DFT results

B incorporated interstitially just under the mixed Co–Si termination of CoSi(100), energetically most favourable site up to 2.15 Å into the slab, at 1.3 B atoms per square nanometre; r2SCAN+rVV10 on rescaled rev-vdW-DF2 geometries (remark: the same calculation in rev-vdW-DF2 missed its lab check on pure metals; the slab may have a lower magnetic state; a host atom moved far off its site; metastable, as a structure with a displaced host atom lies lower; reference state: run without spin, though it may be magnetic); energy difference ΔE with respect to B at the surface adsorption site 0.54 eV